amorphous In-Ga-Zn oxide (In:Ga:Zn = 2:3:1), O atom (bonded to 1 In and 2 Ga; 3.92 Å from the defect) (the higher in coupling of 2 such) at interstitial H (charge -1; as a hydroxyl; nearest metals Zn at 2.3 Å, Ga at 2.5 Å, In at 2.7 Å, In at 3.0 Å and Ga at 3.1 Å) by LAK on r²SCAN geometries (remark: such values missed their lab check; a learned potential made the glass; it may ionize in a larger cell; metals trap two of the electrons, and in HSE06 such forms are almost never as stable as charge +1; includes a lasting rearrangement of the glass) -> C_Q(¹⁷O) 3.91 MHz
a-InZnO (In:Zn = 1:2), O atom (bonded to 2 In and 2 Zn; 3.35 Å from the defect) at an O vacancy (charge 0; the missing O was bonded to 2 In and 1 Zn; nearest metals In at 1.6 Å, Zn at 1.6 Å, In at 2.1 Å, Zn at 2.9 Å and Zn at 3.2 Å) by HSE06 on r²SCAN geometries (remark: such values missed their lab check; a learned potential made the glass) -> C_Q(¹⁷O) -3.77 MHz
amorphous In-Ga oxide (In:Ga = 2:1), O atom (bonded to 4 In at 2.13 to 2.32 Å) (the lower in coupling of 2 such), defect-free, quenched sample 3 by LAK on r²SCAN geometries (remark: such values missed their lab check; a learned potential made the glass) -> C_Q(¹⁷O) 2.01 MHz
amorphous In-Ga-Zn oxide (In:Ga:Zn = 1:3:2), O atom (bonded to 2 Ga and 1 Zn; 2.92 Å from the defect) at interstitial H (charge +1; as a hydroxyl; nearest metals Ga at 2.4 Å, Zn at 2.6 Å, Ga at 2.7 Å, Ga at 2.9 Å and Zn at 3.0 Å) by LAK on r²SCAN geometries (remark: such values missed their lab check; a learned potential made the glass) -> C_Q(¹⁷O) 4.96 MHz
a-InGaO (In:Ga = 1:2), O atom (bonded to 2 In and 1 Ga; 3.50 Å from the defect) at an O vacancy holding two H (charge 0; as two H on metals; the missing O was bonded to 3 Ga; nearest metals Ga at 1.9 Å, Ga at 2.3 Å, Ga at 2.4 Å, Ga at 2.9 Å and Ga at 3.0 Å) by LAK on r²SCAN geometries (remark: such values missed their lab check; a learned potential made the glass) -> C_Q(¹⁷O) 3.43 MHz
amorphous In₂O₃ (a-In₂O₃), O atom (bonded to 4 In; 3.92 Å from the defect) at an O vacancy with one H 2.8 Å away (charge -1; as H on metal; the missing O was bonded to 4 In; the metals nearest to the vacant site are In at 1.8 Å, In at 2.1 Å, In at 2.1 Å, In at 2.6 Å and In at 3.7 Å) by HSE06 on r²SCAN geometries (remark: such values missed their lab check; a learned potential made the glass; it may ionize in a larger cell; metals trap two of the electrons, and in HSE06 such forms are almost never as stable as charge +1) -> C_Q(¹⁷O) 0.83 MHz
amorphous Ga2O3, O atom (of a hydroxyl; neighbours Ga at 1.88 Å (which has 4 O), Ga at 1.93 Å (5 O); H at 0.979 Å; 0.98 Å from the defect) at an O vacancy holding two H (charge +2; as one H on metal and a hydroxyl; the missing O was bonded to 3 Ga; nearest metals Ga at 1.9 Å, Ga at 2.3 Å, Ga at 2.5 Å, Ga at 2.7 Å and Ga at 2.9 Å) by LAK on r²SCAN geometries (remark: such values missed their lab check; a learned potential made the glass) -> C_Q(¹⁷O) 6.39 MHz, η_Q 0.64
a-InZnO (In:Zn = 5:1), O atom (bonded to 3 In and 1 Zn at 2.05 to 2.30 Å), quenched structure 7, no defects by LAK on r²SCAN geometries (remark: such values missed their lab check; a learned potential made the glass) -> C_Q(¹⁷O) -3.57 MHz
a-InGaO (In:Ga = 1:1), O atom (bonded to 1 In and 2 Ga at 1.82 to 2.08 Å), quenched structure 8, no defects by LAK on r²SCAN geometries (remark: such values missed their lab check; a learned potential made the glass) -> C_Q(¹⁷O) 4.58 MHz
amorphous In-Ga-Zn-O (In:Ga:Zn = 3:1:1), O atom (bonded to 4 In; 3.37 Å from the defect) at interstitial H (charge -1; as a hydroxyl; nearest metals In at 2.7 Å, In at 2.7 Å, In at 2.7 Å, In at 2.8 Å and Ga at 3.1 Å) by DFT (r2SCAN) (remark: such values missed their lab check; a learned potential made the glass; metals trap two of the electrons, and in HSE06 such forms are almost never as stable as charge +1; includes a lasting rearrangement of the glass) -> C_Q(¹⁷O) -3.12 MHz, η_Q 0.30
a-InZnO (In:Zn = 1:5), O atom (bonded to 2 In and 2 Zn; 2.88 Å from the defect) at an O vacancy holding one H (charge -1; as H on metal; the missing O was bonded to 1 In and 3 Zn; nearest metals Zn at 1.7 Å, Zn at 1.9 Å, In at 2.1 Å, Zn at 2.6 Å and Zn at 2.9 Å) by HSE06 on r²SCAN geometries (remark: such values missed their lab check; a learned potential made the glass; it may ionize in a larger cell; metals trap two of the electrons, and in HSE06 such forms are almost never as stable as charge +1) -> C_Q(¹⁷O) -1.53 MHz
a-GaZnO (Ga:Zn = 2:1), O atom (bonded to 1 Ga and 2 Zn; 2.25 Å from the defect) at an O vacancy (charge +2; the missing O was bonded to 2 Ga and 2 Zn; nearest metals Ga at 2.1 Å, Zn at 2.2 Å, Ga at 2.4 Å, Ga at 3.5 Å and Zn at 3.5 Å) by LAK on r²SCAN geometries (remark: such values missed their lab check; a learned potential made the glass; includes a lasting rearrangement of the glass) -> C_Q(¹⁷O) 6.03 MHz